First-principles data

DFT (PBEsol) predicts that AlIn5As6 (Cm) (-2% uniaxial strain along [010]) has a lattice parameter a of 7.415 Å, a unit-cell parameter b of 12.49 Å, a c lattice constant of 7.415 Å, a mass per unit volume of 5.406 g/cc, an average nearest-neighbor distance of 2.551 Å and a min. In–1NN distance of 2.601 Å.
DFT (PBEsol) gives Ag2CuSn (Pmn21) (at 4 GPa) a lattice parameter a of 4.572 Å, a unit-cell parameter b of 4.931 Å, a c lattice constant of 5.755 Å, a mass per unit volume of 10.19 g/cc, an average nearest-neighbor distance of 2.780 Å and a min. Cu–1NN distance of 2.797 Å.
DFT (PBE) predicts that FeCoSi (P-3m1) (+1.2% biaxial strain in the (0001) plane) has a lattice parameter a of 3.993 Å, a c lattice constant of 4.833 Å, a mass per unit volume of 7.111 g/cc, an average nearest-neighbor distance of 2.401 Å, a min. Si–1NN distance of 2.393 Å and a longest Si bond length in the first coordination shell of 2.890 Å.
rev-vdW-DF2 gives FeCl2 (C2/m) (remark: not the ground state) a lattice parameter a of 6.217 Å, a unit-cell parameter b of 3.446 Å, a c lattice constant of 6.142 Å, a mass per unit volume of 3.398 g/cc, an average nearest-neighbor distance of 2.450 Å and an angle β between the conventional lattice vectors a and c of 109.8 deg. In experiments on FeCl2 (hexagonal, R-3m), the density is 3.16 g/cm³ (298 K).
DFT (PBE) predicts that ScCo3B2 (P6/mmm) (+0.75% biaxial strain in the (11-20) plane) has a lattice parameter a of 4.920 Å, a c lattice constant of 2.979 Å, a mass per unit volume of 6.512 g/cc, an average nearest-neighbor distance of 2.182 Å, a min. Co–1NN distance of 2.053 Å and a longest Co bond length in the first coordination shell of 2.059 Å. Experiment gives unstrained ScCo3B2 (P6/mmm) a = 4.889 Å (298 K).
DFT (PBE) predicts that Pb2InNbO6 (Amm2) (+1% biaxial strain in the (100) plane) has a lattice parameter a of 8.092 Å, a unit-cell parameter b of 6.080 Å, a c lattice constant of 6.226 Å, a mass per unit volume of 7.786 g/cc, an average nearest-neighbor distance of 2.051 Å and a min. O–1NN distance of 1.845 Å.
DFT (PBE) gives GeCSi2O8 (P3) a lattice parameter a of 4.811 Å, a c lattice constant of 8.429 Å, a mass per unit volume of 2.642 g/cc, an average nearest-neighbor distance of 1.532 Å, a min. Si–1NN distance of 1.610 Å and a longest Si bond length in the first coordination shell of 1.625 Å.
DFT (PBEsol) predicts that bcc Au has a lattice parameter a of 3.262 Å.